Within a collision-limit estimate on CCSD(T)//PBE0-D3(BJ), the gas-phase reaction SiCl3(OiPr) → SiCl2(OiPr) + Cl (remark: not checked against measurements) is found to have an upper-bound log10 k(p→∞) at 200 °C, with k in s⁻¹ of -33.9, an upper-bound log10 k(p→∞) at 300 °C, with k in s⁻¹ of -24.9 and an upper-bound log10 k(p→∞) at 400 °C, with k in s⁻¹ of -18.6. Within HISS, a Si dangling bond (backed by two Si and one Ge, a model of the Pb1 centre) near the interface of Si$_{0.5}$Ge$_{0.5}$(001)/SiO$_2$ interface with Si$_{0.5}$Ge$_{0.5}$ pseudomorphically strained to Si (in the Si$_{0.5}$Ge$_{0.5}$, 1.0 Å away from interface 1) (remark: one site in one model; the same calculation in HSE06 failed its lab check on Si and SiC) is found to have a thermodynamic charge transition level ε(0/-1) referenced to the Si$_{0.5}$Ge$_{0.5}$ valence band maximum of 0.82 eV. Within r²SCAN+rVV10//rev-vdW-DF2, the reaction Al(C2H5)(Cp)* → Al(C2H5)* + (Cp)* on Al-terminated θ-CuAl2(001) (remark: the same calculation in rev-vdW-DF2 missed its lab check; a bond is so stretched that an adsorbate may be little more than its pieces; the saddle has no imaginary mode on a rigid slab) is found to have an activation energy from the adsorbed reactant of 0.04 eV. Within GGA-PBEsol, a 5-atom Ir cluster on TiN(111), with a full layer of O in the places of the next N, and H on one O in three (most stable cluster geometry obtained, surface reaction not included) (remark: the same calculation in r2SCAN+rVV10 missed its lab check; a larger cell may hold a lower, longer shape; rests on an intact structure that is metastable against reacting with the surface; an idealized termination) is found to have a formation energy per metal atom (reference: bulk metal) of 3.35 eV, a binding energy per atom relative to free atoms (positive = bound) of 5.03 eV and an E$_{frag}$ (3 + 2 atoms, fragments adsorbed) of 4.78 eV. Reacted O2 (turned into CH3O2 (with CH3 from the slab, on Si)) on α-cristobalite SiO2(101) with 2.4 OSiMe3 and 2.4 OH per nm² (coverage 0.61 per nm²) was studied in r²SCAN on r²SCAN+rVV10 geometries (remark: one of several forms of this termination; other products may be lower), where its ΔE$_{vac}$ relative to the adsorbate-free surface equals -0.10 eV. Within DD-r²SCAN + one-dimensional multiphonon theory with HSE06 coupling, F on O's site in monoclinic HfO2 [P21/c] (on the O site with 3 Hf neighbours at a mean 2.08 Å, net spin 1 μB at charge 0 and 0 μB at charge -1) (remark: a lower electronic state was found; near or past the s-wave limit, so it only shows fast capture; such values missed their lab check badly, and real capture can be far faster) is found to have a direct MPE electron capture cross section at 300 K (initial charge 0) of 3.4e-14 cm². Within HSE06 on r²SCAN geometries, an In atom (with a share of the trapped electrons; neighbours O at 2.22, 2.26, 2.30, 2.34 and 2.35 Å; nearest metal Zn at 2.60 Å; 2.82 Å from the defect) at interstitial H (charge -1; as a hydroxyl; nearest metals Zn at 2.5 Å, In at 2.8 Å, In at 2.8 Å, Ga at 3.0 Å and Ga at 3.1 Å) in a-InGaZnO (In:Ga:Zn = 4:1:1) (remark: such values missed their lab check, which had only other elements; a learned potential made the glass; it may ionize in a larger cell; metals trap two of the electrons, and in HSE06 such forms are almost never as stable as charge +1) is found to have a nuclear quadrupole interaction constant C_Q(¹¹⁵In) of -294 MHz and a quadrupolar asymmetry parameter η$_Q$ of 0.70. the gas-phase dissociative ionization e⁻ + MnOF2 → MnOF + F⁺ + 2 e⁻ was studied in ωB97M-V//ωB97X-D3(BJ) (remark: not checked against measurements; the double hybrid and the other functionals disagree; spin-contaminated), where its minimum energy thermochemically required for the reaction at 0 K equals 21.43 eV. Within r²SCAN ΔSCF on r²SCAN+rVV10 geometries, a C atom (in C4H10Al; bonded to 2 H, C and Al; one of 2 alike) of reacted AlEt3 (split into C4H10AlCl (with Cl from the slab, with no bond to the surface) and C2H5 (on Si)) on chlorine-passivated Si(100)-2×1 surface with a single Cl on every dimer atom (areal coverage of 0.85 per square nanometer) (remark: not checked against measurements; other products may be lower) is found to have a ΔE$_B$(C 1s) with C bonded to 2 H, C and Al in gas-phase AlEt3 as zero of -1.00 eV, an initial-state part of the C 1s shift (relative to C bonded to 2 H, C and Al in gaseous AlEt3) of 0.22 eV and a final-state (screening) part of the C 1s shift (relative to C bonded to 2 H, C and Al in gaseous AlEt3) of -1.22 eV. HF precursor or reactant on a fluorinated monoclinic ZrO$_2$(-111) surface with 18.0 fluorine atoms per nm² (not dissociated, surface concentration 0.75E14 cm-2) was studied in r²SCAN+rVV10 (remark: the surface is metastable, as it has a lower form), where its net atoms-in-molecules (Bader) charge on the adsorbate equals 0.00 e and its E$_{vac}$(after adsorption) − E$_{vac}$(before adsorption) equals -0.02 eV. An In atom (bonded to 6 O; to 5 O without the defect; 3.94 Å from the defect) at an O vacancy (charge +2; the missing O was bonded to 1 In, 1 Ga and 2 Zn; nearest metals Zn at 1.9 Å, In at 2.4 Å, Zn at 2.8 Å, Ga at 2.8 Å and Ga at 3.6 Å) in amorphous In-Ga-Zn oxide (In:Ga:Zn = 2:1:1) was studied in r²SCAN (remark: not checked against measurements; a learned potential made the glass; includes a lasting rearrangement of the glass; without the cell's charged background, about 0.2 eV higher per unit of positive charge; with the core hole its sign may differ), where its initial-state chemical shift of the In 1s binding energy from its mean in the defect-free film equals -0.01 eV and its ΔE$_B$(In 1s, initial state) with respect to the same site in the defect-free cell equals -0.31 eV. a single Ir adatom on Ir(111) with Ge in a quarter of its top layer was studied in transition-state theory on r²SCAN+rVV10 (remark: not checked against measurements; the adatom is metastable, as it's lower once it enters or rearranges the surface; the adatom is partly embedded, or the surface buckles under it; the added element's arrangement is assumed; the prefactor is assumed, and may be tenfold off), where its adatom-surface atom exchange rate per path at 25 °C equals 2.7e+10 s⁻¹ and its adatom-surface atom exchange rate per path at 100 °C equals 7.3e+10 s⁻¹. the reactant complex of the gas-phase protolysis ScCp3 + HCOOH → Sc(HCOO)Cp2 + CpH (multiplicity = 1) was studied in PBE0-D3(BJ)//ωB97X-D3(BJ) (remark: not checked against measurements), where its 298 K enthalpy referenced to the isolated reactants equals -61.7 kJ/mol. substitutional P on the Al site at the Σ5(310)[001] symmetric tilt grain boundary of CsCl-type RuAl (areal solute density 1.18 atoms/nm²) was studied in r²SCAN, where its minimum P-Ru distance equals 2.29 Å, its minimum P-Al distance equals 2.81 Å, its Bader partial charge on the P solute equals -0.30 e and its additional expansion perpendicular to the boundary plane vs. the clean boundary equals -0.03 Å. An O atom (bonded to 1 In and 3 Zn; 3.18 Å from the defect) at an O vacancy holding two H (charge +2; as one H on metal and a hydroxyl; the missing O was bonded to 2 In and 2 Zn; nearest metals Zn at 1.9 Å, Zn at 2.0 Å, In at 2.3 Å, In at 2.7 Å and Ga at 3.5 Å) in low-density amorphous structure of InGaZnO$_4$ at 5.24 grams per cubic centimetre was studied in r²SCAN (remark: such values missed their lab check; a learned potential made the glass), where its ¹⁷O quadrupole coupling constant (C_Q) equals 2.73 MHz and its quadrupolar asymmetry parameter η$_Q$ equals 0.55. Within r²SCAN with half a core hole, an O atom (neighbours Zn at 2.01 Å (which has 4 O), Zn at 2.03 Å (4 O), In at 2.14 Å (5 O), In at 2.31 Å (4 O); 2.43 Å from the defect) at an O vacancy (charge 0; the missing O was bonded to 3 In and 1 Ga; nearest metals Ga at 1.6 Å, In at 1.9 Å, In at 2.4 Å, In at 2.4 Å and Ga at 3.5 Å) in a-InGaZnO (In:Ga:Zn = 2:1:2) (spectrum broadened by 1 eV, photon energies calibrated using the experimental ZnO peak) (remark: such values missed their lab check; a learned potential made the glass) is found to have an oxygen K-edge XAS onset (0.25 Mb cross-section threshold) of 531.04 eV, a center of gravity of the O K-edge absorption from 528 to 548 eV of 538.34 eV, a position of the 1st of 4 absorption peaks at the O K edge of 532.5 eV, an absorption peak position E$_{peak}$ at the O K edge (peak 2 of 4) of 534.1 eV, a hν at O K-edge XAS peak 3 of 4 of 536.8 eV and an E$_{peak}$ (O K-edge XAS, peak 4 of 4) of 540.7 eV.